Calculations on a pair made of an O vacancy and La-site Si (V_O–Si_La) in hexagonal La₂O₃ (charge +2, at a 6-fold site of O, C1 but nearly Cs symmetry, local vibrational mode: the 2nd highest of 4, mainly a stretch of O-Si) with DFT-r2SCAN (remark: its lab check passed, but had no case like this) yield a Δω_harm (²⁸Si→³⁰Si at defect Si) of -13.4 cm^-1 and a Δω_harm (¹⁶O → ¹⁸O at an O site 1.65 Å from the defect Si) of -13.5 cm^-1.

With DFT-r2SCAN, we obtain for a pair made of a H interstitial defect and P-site N (Hᵢ–N_P) in cubic InP (#216) (charge +1, C3v symmetry, local vibrational mode: the 2nd highest of 4, a bend or wag of H across its bond to N, 2-fold degenerate) a change in harmonic wavenumber upon deuteration at the defect's H site of -203.8 cm^-1, a H/D wavenumber ratio in the harmonic approximation on deuteration of the defect of 1.340 and a ν_harm(¹⁵N) − ν_harm(¹⁴N) for isotopic substitution of the defect N of -2.1 cm^-1.

Calculations on a pair made of O-site N and Y-site Al (N_O–Al_Y) in cubic Y₂O₃ (charge +3, C1 symmetry, local vibrational mode: the 4th highest of 6, mainly a stretch of O-Al) with DFT-r2SCAN (remark: its lab check passed, but had no case like this) yield a ν_harm(¹⁵N) − ν_harm(¹⁴N) for isotopic substitution of the defect N of -0.5 cm^-1 and a Δω_harm (¹⁶O → ¹⁸O at an O site 1.78 Å from the defect Al) of -15.6 cm^-1.

Calculations on a pair made of a F interstitial defect and Si-site P (Fᵢ–P_Si) in zinc-blende Si₀.₅Ge₀.₅ (an ordered alloy, charge 0, Cs symmetry, local vibrational mode: the highest of 7, mostly of atoms other than the defect's F and P) with DFT-r2SCAN yield a change in harmonic wavenumber when one silicon-28 atom 1.83 Å from the defect's fluorine is replaced by silicon-30 of -6.9 cm^-1.

With DFT-r2SCAN, we obtain for a pair made of a F interstitial defect and N-site S (Fᵢ–S_N) in wurtzite GaN (#186) (charge 0, Cs symmetry, local vibrational mode: the 5th highest of 7, in a phonon gap) (remark: its lab check passed, but had no case like this) a harmonic frequency shift Δω for ³⁴S substituting for one ³²S at a distance of 2.35 Å from the defect's fluorine of -2.9 cm^-1.

Calculations on Al on Hf's site next to N on O's site in HfZrO4 (Pc) (polar orthorhombic phase, Hf and Zr in alternate (001) planes, charge +1, at a 3-fold site of O, C1 symmetry, local vibrational mode: the only one, mainly a stretch of O-N) with DFT-r2SCAN (remark: its lab check passed, but had no case like this) yield a ν_harm(¹⁵N) − ν_harm(¹⁴N) for isotopic substitution of the defect N of -15.0 cm^-1 and a Δω_harm (¹⁶O → ¹⁸O at an O site 1.42 Å from the defect N) of -26.1 cm^-1.

With DFT-r2SCAN, we obtain for C on Ge's site next to S on Ge's site in diamond-cubic Ge (Fd-3m) (at the measured lattice, charge 0, C3v symmetry, local vibrational mode: the highest of 2, 2-fold degenerate) a ¹²C→¹³C isotope shift of the harmonic frequency for the defect's C atom of -24.8 cm^-1.

With DFT-r2SCAN, we obtain for a pair made of a H interstitial defect and an As-on-Ga antisite (Hᵢ–As_Ga) in zinc-blende GaAs (charge -1, C3v symmetry, local vibrational mode: the highest of 2, mainly a stretch of As-H) a change in harmonic wavenumber upon deuteration at the defect's H site of -540.2 cm^-1 and a H/D wavenumber ratio in the harmonic approximation on deuteration of the defect of 1.406.

Calculations on C on B's site next to a vacancy of B in h-BN (P63/mmc) (at the measured lattice, charge -1, Cs symmetry, local vibrational mode: the only one, mainly a stretch of N-C) with DFT-r2SCAN yield a ¹²C→¹³C isotope shift of the harmonic frequency for the defect's C atom of -30.3 cm^-1 and a harmonic ¹⁴N → ¹⁵N isotope shift for an N atom 1.27 Å from the defect C atom of -19.9 cm^-1.

Calculations on a pair made of Al-site Si and Al-site B (Si_Al–B_Al) in wurtzite AlN (charge +1, C1 symmetry, local vibrational mode: the highest of 4) with DFT-r2SCAN (remark: may lie within the host's longitudinal optical band) yield a harmonic vibrational frequency shift on substituting ¹⁰B for the defect's ¹¹B of 17.8 cm^-1, a Δω_harm (²⁸Si→³⁰Si at defect Si) of -2.1 cm^-1 and a harmonic ¹⁴N → ¹⁵N isotope shift for an N atom 1.72 Å from the defect Si atom of -5.7 cm^-1.

Calculations on C on O's site in MgO (Fm-3m) (charge +4, C3v symmetry, local vibrational mode: the 2nd highest of 2, 2-fold degenerate) with DFT-r2SCAN (remark: its lab check passed, but had no case like this) yield a ¹²C→¹³C isotope shift of the harmonic frequency for the defect's C atom of -22.0 cm^-1.

Calculations on a pair made of P-site N and Ga-site Mg (N_P–Mg_Ga) in zinc-blende GaP (#216) (charge -1, C3v symmetry, local vibrational mode: the 2nd highest of 3, mainly a stretch of Mg-N) with DFT-r2SCAN yield a ν_harm(¹⁵N) − ν_harm(¹⁴N) for isotopic substitution of the defect N of -13.6 cm^-1 and a change in harmonic vibrational wavenumber when magnesium-26 replaces magnesium-24 in the defect center of -2.6 cm^-1.

With DFT-r2SCAN, we obtain for a pair made of a H interstitial defect and a Sc vacancy (Hᵢ–V_Sc) in C-type Sc₂O₃ (charge 0, C1 symmetry, local vibrational mode: the 4th highest of 4, a bend or wag of H across its bond to O) (remark: may lie within the host's longitudinal optical band) a Δω_harm (¹⁶O → ¹⁸O at an O site 0.98 Å from the defect H) of -2.9 cm^-1.

Calculations on a pair made of a H interstitial defect and Sb-site Si (Hᵢ–Si_Sb) in zinc-blende GaSb (charge 0, C3v symmetry, local vibrational mode: the 2nd highest of 4, a bend or wag of H across its bonds to Si and Ga, 2-fold degenerate) with DFT-r2SCAN (remark: less sure, as it changed much with one k-point) yield a Δω_harm (²⁸Si→³⁰Si at defect Si) of -1.7 cm^-1.

Calculations on a pair made of a Si-on-Hf antisite and Si-site Al (Si_Hf–Al_Si) in HfSiO₄ (#141) (charge -2, C1 symmetry, local vibrational mode: the 2nd highest of 2, mainly a stretch of O-Al, in a phonon gap) with DFT-r2SCAN (remark: its lab check passed, but had no case like this) yield a Δω_harm (¹⁶O → ¹⁸O at an O site 1.73 Å from the defect Al) of -27.2 cm^-1.

Calculations on a F interstitial defect (Fᵢ) in bixbyite In₂O₃ (#206) (charge 0, C1 symmetry, local vibrational mode: the highest of 2, mostly of atoms other than the defect's F) with DFT-r2SCAN (remark: its lab check passed, but had no case like this) yield a Δω_harm (¹⁶O → ¹⁸O at an O site 2.47 Å from the defect F) of -21.5 cm^-1.